{"formula": "Al3Cu12Sn", "sg": "#187", "xc": "DFT-r2SCAN", "remark": "doubtful", "ΔE_mix vs. P63/mmc Cu3Sn and P63/mmc Cu3Al [meV atom⁻¹]": 17.64}
{"formula": "AlCu6Sn", "sg": "#187", "xc": "DFT-PBEsol", "remark": "doubtful", "ΔE_mix vs. P63/mmc Cu3Sn and P63/mmc Cu3Al [meV atom⁻¹]": 19.24}
{"formula": "Cu12AlSn3", "sg": "P-6m2", "xc": "DFT (LDA)", "remark": "doubtful: it includes the strain energy of another functional's geometry", "ΔE_mix vs. P63/mmc Cu3Sn and P63/mmc Cu3Al [meV atom⁻¹]": 15.52}